Computed values

Q: What does PBEsol give for ordered HgTe₀.₅Se₀.₅ (P-4m2)?
A: The energy of mixing from HgTe and HgSe in the F-43m structure is 10.74 meV/atom.

Task: estimate the rSCAN result for ordered HgTe₀.₇₅Se₀.₂₅ (P-43m) (remark: doubtful: it includes the strain energy of another functional's geometry).
Answer: energy of mixing from HgTe and HgSe in the F-43m structure 8.478 meV/atom